| formula | space group | functional | remark | elastic constant (C11) [GPa] | elastic constant (C12) [GPa] | elastic constant (C13) [GPa] | elastic constant (C22) [GPa] | elastic constant (C23) [GPa] | elastic constant (C33) [GPa] |
|---|---|---|---|---|---|---|---|---|---|
| orthorhombic MnInF$_3$ | Ama2, No. 40 | r²SCAN+U | elastically unstable | 59.9 | 12.6 | 14.2 | 18.9 | 6.7 | 17.4 |